α-SiO2(0001) (quartz) with 9.7 geminal Si–OH groups per nm², surface O atom (bonded to H and Si, and to Si of the adsorbate; donating an H bond to O; 0.1 Å above the adsorbate-free surface's top heavy atom) beside intact adsorbed SiCl2, surface coverage 0.70 nm⁻²; r2SCAN+rVV10; O-H bond distance 1.00 Å; O-Si bond distance 1.68 Å; r(O_surf–Si_ads) 1.97 Å; length of the hydrogen bond donated to oxygen, measured between H and the acceptor 1.76 Å
thermal ALD of NiAl on Al-terminated NiAl(100) from Ni(iPr-dad)2, then Al(CH3CH(CH2)CH3)3, doses: 10 Pa for 2 s then 100 Pa for 10 s, with 5 s purges, iPr-dad: 1,4-diisopropyl-1,4-diazabutadiene; a mean-field microkinetic model on RPBE//rev-vdW-DF2 (worse than guessing on published processes) (remark: this model missed its lab check; the model has no sink for the precursor's carbon, so any that stays limits growth; no growth of NiAl; that may be false, as this functional puts deposition too far uphill; the co-reactant alone keeps depositing its own metal; not yet steady); net number of Al atoms deposited per unit area per cycle at 400 °C 0.15 atoms/nm²; net number of Ni atoms deposited per unit area per cycle at 400 °C 0.00 atoms/nm²
PtAl2 (platinum dialuminide) (space group Fm-3m), fluorite-type, strain applied normal to the (100) planes, in-plane lattice constrained; r²SCAN; minimum phonon frequency over q-points commensurate with a small supercell at a tensile strain of 24% (excluding acoustic modes at Γ, imaginary given as negative) 0.23 THz
amorphous InGaZnO4 of low density (5.24 g/cm³), O atom (neighbours Ga at 1.82 Å (which has 4 O), Ga at 1.85 Å (4 O), Zn at 1.94 Å (4 O)), defect-free, quenched sample 7, 1 eV broadening, energy scale calibrated to ZnO's measured peak; LAK with a full core hole on r2SCAN geometries (remark: not checked against measurements; a learned potential made the glass); peak absorption cross section at the oxygen K edge (1st peak out of 2) 1.10 Mb; maximum cross-section σ_max of O K-edge absorption peak 2 of 2 0.99 Mb
amorphous ternary oxide containing indium and zinc in a mole ratio of 1 to 2, In atom (with a share of the trapped electrons; neighbours O at 2.09, 2.19, 2.23 and 2.26 Å; nearest metal Zn at 2.94 Å; 1.9 Å from the defect) at an O vacancy (charge 0; the missing O was bonded to 1 In and 2 Zn; nearest metals Zn at 1.6 Å, Zn at 1.6 Å, In at 1.9 Å, Zn at 3.3 Å and Zn at 3.4 Å); r2SCAN ΔSCF (remark: not checked against measurements; a learned potential made the glass); ΔEB(In 3d) with respect to the pristine-film In average 0.09 eV
dimerized Si0.5Ge0.5(100) (2×1) with one Cl adsorbed on every dimer atom, one impact of a neutral 15 eV Ar atom, incidence normal to the surface, impact site 0.1 Å from the uppermost Si atom, passing 0.64 Å from Cl sitting 1.9 Å above the top and 0.10 Å from Si sitting at the top, target at 0 K, taken at the strongest force on the projectile; RPBE on r2SCAN geometries (remark: not checked against measurements; one trajectory, not a mean); PE vs. resting slab + distant projectile 7.40 eV
the aqueous cleavage of the Si-O bond of Si(OH)3-OTi(OH)3 (a cluster model of a silicate of Ti) by water, 3 further explicit waters, in pure water, associative path; LC-ωPBE-D3(BJ)/SMD//B3LYP-D4 (remark: this method missed its lab check; the metal has fewer neighbors than in many solids, so may react far more easily than its film; the metal may hold too few waters; forms with a further bridge, which can be much lower, were left out); ΔG‡ at 25 °C (maximum rise in G from the reactants or any prior minimum) 60.5 kJ/mol; base-10 logarithm of the per-bond Eyring rate (s⁻¹) in neat water at 25 °C 2.2
Si-O scission by OH⁻(aq) in Si(OH)3-OTi(OH)3 (Ti silicate cluster), 3 extra explicit H2O, [etchant] = 1 M, associative pathway; ωB97M-V/C-PCM//B3LYP-D4 (remark: this method missed its lab check; the metal has fewer neighbors than in many solids, so may react far more easily than its film; the metal may hold too few waters; forms with a further bridge, which can be much lower, were left out); ΔG‡ at 25 °C (maximum rise in G from the reactants or any prior minimum) 67.1 kJ/mol; log10 of the reaction rate per bond in 1/s from the Eyring equation at 25 °C with 1 M etchant 1.0
Si-H oxidation in SiH2(SiH3)-H by H2O2 with F⁻ in water (Si cluster model), +3 explicit H2O, [etchant] = 1 mol/L, preassociated, alternative to the lowest path, stepwise oxidation; PBE0-D3(BJ)/SMD//B3LYP-D4 (remark: this method missed its lab check); ΔG‡ at 25 °C (maximum rise in G from the reactants or any prior minimum) 112.1 kJ/mol
MoI4* → MoI3* + I* on Mo(110) precovered with 14.3 Zn/nm², A = 1.12 nm²; harmonic transition-state theory on r2SCAN+rVV10//rev-vdW-DF2 (remark: the same calculation in rev-vdW-DF2 missed its lab check on clean surfaces' barriers; may be too fast, as any rise to the separated fragments isn't counted); log10 of the rate constant of the forward reaction in s⁻¹ at 200 °C 9.2; log10 of the rate constant of the forward reaction in s⁻¹ at 300 °C 9.8; log10 of the rate constant of the forward reaction in s⁻¹ at 400 °C 10.2; log10 of the probability of reaction per surface impingement from the gas at 300 °C 0.0
O-site F in amorphous In-Zn mixed oxide ([In]:[Zn] = 1:3), on a fourfold-coordinated O site with Zn (1.93, 2.02, 2.03 Å) and In (2.11 Å) neighbors in the pristine host; DD-PBE0 (remark: a learned potential made the glass; not checked against measurements; one site in one model); Fermi level, counted upwards from the conduction band minimum, at which the ion takes two electrons and parts into a neutral O vacancy and a distant ion (charge +1) 0.43 eV
clean surface of Al2O3 in the amorphous phase, C atom (bonded to 3 H, and to Al of the surface) of intact adsorbed InMe3, surface coverage 0.90 nm⁻²; r2SCAN ΔSCF on r2SCAN+rVV10 geometries (remark: its lab check passed, but had no case like this; one small patch, and a learned potential made the glass; partly dissociated, with a bond stretched by over 18%; at best metastable, as a reacted form is lower); C 1s core-level binding energy (CLBE, from the surface's pre-adsorption vacuum level, aligned to one measured peak) 289.29 eV